[PBEsol on HSE06 geometries] monoclinic HfO2 in P2_1/c, monoclinic, As substitutional on Hf (AsHf), charge -2, spin 1/2, about C1 symmetry, nucleus: O with 3 Hf at 2.04 to 2.14 Å, 3.31 Å from the atom with the most spin (remark: this charge is never the stable one): ¹⁷O Fermi contact term = -12.5 MHz, axial component of the ¹⁷O hyperfine tensor, (A∥ − A_iso)/2 = -2.95 MHz, electric quadrupole interaction constant eQV_zz/h of O-17 = 0.66 MHz, local spin population from Voronoi analysis = 0.038 electrons